{"formula": "substitutional Si on the Mo site in amorphous MoN", "case": "averaged over the different sites", "xc": "PBEsol on r2SCAN geometries", "remark": "not checked against measurements; a learned potential made the glass; some hops don't start from their lowest state; sites were chosen for an easy hop of the host's atom", "migration barrier into a neighboring Mo vacancy [eV]": 0.93}